Simulation summary

| Crystal | Symmetry | Theory | Result |
|---|---|---|---|
| BaPd2In | Pmmn | r2SCAN | Ba 5d partial density of states at the Fermi level per eV per Ba atom 0.28; Pd 4d partial density of states at the Fermi level per eV per Pd atom 0.13; In 5s partial density of states at the Fermi level per eV per In atom 0.057; In 5p partial density of states at the Fermi level per eV per In atom 0.56 |
| TiTa2Ru | I4/mmm | r2SCAN | Ti 3d partial density of states at the Fermi level per eV per Ti atom 0.65; Ta 5d partial density of states at the Fermi level per eV per Ta atom 0.57; Ru 4d partial density of states at the Fermi level per eV per Ru atom 0.26 |
| ThMn12 | I-4m2 | r2SCAN | Th 6d partial density of states at the Fermi level per eV per Th atom 1.75; Th 5f partial density of states at the Fermi level per eV per Th atom 0.21; Mn 3d partial density of states at the Fermi level per eV per Mn atom 0.44 |
| TaRhIrGa | I-4m2 | r2SCAN | Ta 5d partial density of states at the Fermi level per eV per Ta atom 0.29; Rh 4d partial density of states at the Fermi level per eV per Rh atom 0.19; Ir 5d partial density of states at the Fermi level per eV per Ir atom 0.13; Ga 4s partial density of states at the Fermi level per eV per Ga atom 0.004; Ga 4p partial density of states at the Fermi level per eV per Ga atom 0.090 |
| La6PdTe2 | P-62m | r2SCAN+rVV10 | La 5d partial density of states at the Fermi level per eV per La atom 0.89; La 4f partial density of states at the Fermi level per eV per La atom 0.11; Pd 4d partial density of states at the Fermi level per eV per Pd atom 0.15; Te 5s partial density of states at the Fermi level per eV per Te atom 0.014; Te 5p partial density of states at the Fermi level per eV per Te atom 0.079 |
| Ra4TeI5 | Immm | r2SCAN+rVV10 | Ra 6d partial density of states at the Fermi level per eV per Ra atom 0.73; Te 5s partial density of states at the Fermi level per eV per Te atom 0.008; Te 5p partial density of states at the Fermi level per eV per Te atom 0.027; I 5p partial density of states at the Fermi level per eV per I atom 0.028 |
| Ni2RhBi4 | C2/m | r2SCAN | Ni 3d partial density of states at the Fermi level per eV per Ni atom 0.48; Rh 4d partial density of states at the Fermi level per eV per Rh atom 0.64; Bi 6s partial density of states at the Fermi level per eV per Bi atom 0.045; Bi 6p partial density of states at the Fermi level per eV per Bi atom 0.39 |
| Hf4Fe3Cu | P4/mmm | r2SCAN | Hf 5d partial density of states at the Fermi level per eV per Hf atom 0.53; Fe 3d partial density of states at the Fermi level per eV per Fe atom 0.41; Cu 3d partial density of states at the Fermi level per eV per Cu atom 0.18 |
| Sr2Mg6Ge3 | P-62m | r2SCAN | Sr 4d partial density of states at the Fermi level per eV per Sr atom 0.50; Ge 4s partial density of states at the Fermi level per eV per Ge atom 0.013; Ge 4p partial density of states at the Fermi level per eV per Ge atom 0.32 |
| CaAg2Sn3 | Immm | r2SCAN | Ca 3d partial density of states at the Fermi level per eV per Ca atom 0.36; Ag 4d partial density of states at the Fermi level per eV per Ag atom 0.062; Sn 5s partial density of states at the Fermi level per eV per Sn atom 0.082; Sn 5p partial density of states at the Fermi level per eV per Sn atom 0.43 |
| Ca5Pt2Ag2 | Cmce | r2SCAN | Ca 3d partial density of states at the Fermi level per eV per Ca atom 0.39; Pt 5d partial density of states at the Fermi level per eV per Pt atom 0.13; Ag 4d partial density of states at the Fermi level per eV per Ag atom 0.019 |
| PdPtTe3 | R-3 | r2SCAN+rVV10 | Pd 4d partial density of states at the Fermi level per eV per Pd atom 0.40; Pt 5d partial density of states at the Fermi level per eV per Pt atom 0.24; Te 5s partial density of states at the Fermi level per eV per Te atom 0.039; Te 5p partial density of states at the Fermi level per eV per Te atom 0.43 |
| Hf4PdAg | P4/mmm | r2SCAN | Hf 5d partial density of states at the Fermi level per eV per Hf atom 0.60; Pd 4d partial density of states at the Fermi level per eV per Pd atom 0.37; Ag 4d partial density of states at the Fermi level per eV per Ag atom 0.056 |
| MgPd2Au8 | Immm | r2SCAN | Pd 4d partial density of states at the Fermi level per eV per Pd atom 0.35; Au 5d partial density of states at the Fermi level per eV per Au atom 0.095 |
| Ti2FeRh2CuAl2 | P-4m2 | r2SCAN | Ti 3d partial density of states at the Fermi level per eV per Ti atom 0.57; Fe 3d partial density of states at the Fermi level per eV per Fe atom 0.73; Rh 4d partial density of states at the Fermi level per eV per Rh atom 0.39; Cu 3d partial density of states at the Fermi level per eV per Cu atom 0.16; Al 3p partial density of states at the Fermi level per eV per Al atom 0.30 |
| TiV2Mo3B4 | Amm2 | r2SCAN | Ti 3d partial density of states at the Fermi level per eV per Ti atom 0.35; V 3d partial density of states at the Fermi level per eV per V atom 0.65; Mo 4d partial density of states at the Fermi level per eV per Mo atom 0.29; B 2p partial density of states at the Fermi level per eV per B atom 0.063 |
| V4SiTe8 | F-43m | r2SCAN+rVV10 | V 3d partial density of states at the Fermi level per eV per V atom 2.39; Si 3p partial density of states at the Fermi level per eV per Si atom 0.30; Te 5s partial density of states at the Fermi level per eV per Te atom 0.023; Te 5p partial density of states at the Fermi level per eV per Te atom 0.19 |
| La2Pd3Al4Si | P-4m2 | r2SCAN | La 5d partial density of states at the Fermi level per eV per La atom 1.01; La 4f partial density of states at the Fermi level per eV per La atom 0.086; Pd 4d partial density of states at the Fermi level per eV per Pd atom 0.20; Al 3p partial density of states at the Fermi level per eV per Al atom 0.59; Si 3p partial density of states at the Fermi level per eV per Si atom 0.21 |
| Ta6Ga5 | P63/mmc | r2SCAN | Ta 5d partial density of states at the Fermi level per eV per Ta atom 0.64; Ga 4s partial density of states at the Fermi level per eV per Ga atom 0.013; Ga 4p partial density of states at the Fermi level per eV per Ga atom 0.20 |
| Mg4Rh2GeSi | P-6m2 | r2SCAN | Rh 4d partial density of states at the Fermi level per eV per Rh atom 0.27; Ge 4s partial density of states at the Fermi level per eV per Ge atom 0.036; Ge 4p partial density of states at the Fermi level per eV per Ge atom 0.35; Si 3p partial density of states at the Fermi level per eV per Si atom 0.34 |
| Sr2Pd2Pt | Immm | r2SCAN | Sr 4d partial density of states at the Fermi level per eV per Sr atom 0.18; Pd 4d partial density of states at the Fermi level per eV per Pd atom 0.18; Pt 5d partial density of states at the Fermi level per eV per Pt atom 0.29 |
| Sc3AlO | Cmmm | r2SCAN | Sc 3d partial density of states at the Fermi level per eV per Sc atom 0.71; Al 3p partial density of states at the Fermi level per eV per Al atom 0.090; O 2p partial density of states at the Fermi level per eV per O atom 0.029 |
| Mg2Zn3Ga3 | Pmmm | r2SCAN | Zn 3d partial density of states at the Fermi level per eV per Zn atom 0.010; Ga 4s partial density of states at the Fermi level per eV per Ga atom 0.083; Ga 4p partial density of states at the Fermi level per eV per Ga atom 0.38 |
| Hf2Au2Zn15 | R-3m | r2SCAN | Hf 5d partial density of states at the Fermi level per eV per Hf atom 0.89; Au 5d partial density of states at the Fermi level per eV per Au atom 0.050; Zn 3d partial density of states at the Fermi level per eV per Zn atom 0.006 |
| Mg3Ni2Cu | Cmmm | r2SCAN | Ni 3d partial density of states at the Fermi level per eV per Ni atom 0.60; Cu 3d partial density of states at the Fermi level per eV per Cu atom 0.068 |
| ZrNi2Ir | P4/mmm | r2SCAN | Zr 4d partial density of states at the Fermi level per eV per Zr atom 0.17; Ni 3d partial density of states at the Fermi level per eV per Ni atom 0.88; Ir 5d partial density of states at the Fermi level per eV per Ir atom 0.57 |
| DyS2 | P4/nmm | r2SCAN | Dy 5d partial density of states at the Fermi level per eV per Dy atom 0.025; S 3p partial density of states at the Fermi level per eV per S atom 0.17 |
| YIr3Cu2 | P6/mmm | r2SCAN | Y 4d partial density of states at the Fermi level per eV per Y atom 0.14; Ir 5d partial density of states at the Fermi level per eV per Ir atom 0.90; Cu 3d partial density of states at the Fermi level per eV per Cu atom 0.20 |
| La3Zn11 | Immm | r2SCAN | La 5d partial density of states at the Fermi level per eV per La atom 1.12; La 4f partial density of states at the Fermi level per eV per La atom 0.10; Zn 3d partial density of states at the Fermi level per eV per Zn atom 0.008 |
| In5Sn2Bi | Pbam | r2SCAN | In 5s partial density of states at the Fermi level per eV per In atom 0.12; In 5p partial density of states at the Fermi level per eV per In atom 0.24; Sn 5s partial density of states at the Fermi level per eV per Sn atom 0.052; Sn 5p partial density of states at the Fermi level per eV per Sn atom 0.46; Bi 6s partial density of states at the Fermi level per eV per Bi atom 0.042; Bi 6p partial density of states at the Fermi level per eV per Bi atom 0.36 |
| UAsTe | P4/nmm | r2SCAN+rVV10 | U 6d partial density of states at the Fermi level per eV per U atom 0.18; U 5f partial density of states at the Fermi level per eV per U atom 1.77; As 4s partial density of states at the Fermi level per eV per As atom 0.021; As 4p partial density of states at the Fermi level per eV per As atom 0.20; Te 5s partial density of states at the Fermi level per eV per Te atom 0.006; Te 5p partial density of states at the Fermi level per eV per Te atom 0.095 |
| Y2Cu2Au | C2/m | r2SCAN | Y 4d partial density of states at the Fermi level per eV per Y atom 0.97; Cu 3d partial density of states at the Fermi level per eV per Cu atom 0.067; Au 5d partial density of states at the Fermi level per eV per Au atom 0.053 |